| Formula | Functional | λ | Electronic mean free path ℓ at 300 K [nm] |
|---|---|---|---|
| B20 PtAl | DFT (PBEsol) | 0.164 | 17.69 |